Computed values

We ran DFT-r2SCAN on an O atom (bonded to 1 In and 2 Zn; 2.83 Å from the defect) at an O vacancy holding one H (charge -1; as H on metal; the missing O was bonded to 3 In and 1 Ga; nearest metals Ga at 2.0 Å, Ga at 2.2 Å, In at 2.3 Å, In at 2.3 Å and In at 2.9 Å) in InGaZnO4 with an amorphous structure (remark: not checked against measurements; a learned potential made the glass; metals trap two of the electrons, and in HSE06 such forms are almost never as stable as charge +1; includes a lasting rearrangement of the glass; without the cell's charged background, about 0.2 eV higher per unit of positive charge; with the core hole its sign may differ) and found that its initial-state O 1s core-level binding energy shift relative to the O average in the defect-free film is -0.62 eV and its initial-state O 1s core-level shift (CLS) from the same atom's binding energy in the pristine structure is 0.09 eV.
We ran DFT-r2SCAN on an O atom (bonded to 1 In, 1 Ga and 2 Zn; 2.94 Å from the defect) at interstitial H (charge -1; as H on metal; nearest metals In at 1.8 Å, Ga at 2.4 Å, Zn at 2.6 Å, Zn at 2.7 Å and Ga at 3.3 Å) in amorphous In-Ga-Zn oxide (In:Ga:Zn = 1:1:4) (remark: not checked against measurements; a learned potential made the glass; usually not the lowest form at this charge; without the cell's charged background, about 0.2 eV higher per unit of positive charge; with the core hole its sign may differ) and found that its initial-state O 1s core-level binding energy shift relative to the O average in the defect-free film is 0.74 eV and its initial-state O 1s core-level shift (CLS) from the same atom's binding energy in the pristine structure is 0.00 eV.
When an O atom (bonded to 4 In; 2.68 Å from the defect) at an O vacancy holding one H (charge +1; as H on metal; the missing O was bonded to 4 In; nearest metals In at 1.9 Å, In at 2.2 Å, In at 2.3 Å, In at 2.5 Å and In at 3.7 Å) in In2O3 with an amorphous structure is calculated with DFT-r2SCAN (remark: not checked against measurements; a learned potential made the glass; without the cell's charged background, about 0.2 eV higher per unit of positive charge; with the core hole its sign may differ), the initial-state O 1s core-level binding energy shift relative to the O average in the defect-free film is 0.08 eV and the initial-state O 1s core-level shift (CLS) from the same atom's binding energy in the pristine structure is 0.26 eV.
When an O atom (neighbours Ga at 1.80 Å (which has 5 O), Zn at 2.03 Å (5 O), In at 2.11 Å (6 O)) in a-InGaZnO (In:Ga:Zn = 3:2:1) (pristine, quenched model 2) is calculated with DFT-r2SCAN (remark: not checked against measurements; a learned potential made the glass), the initial-state O 1s core-level binding energy shift relative to the O average in the defect-free film is -0.88 eV.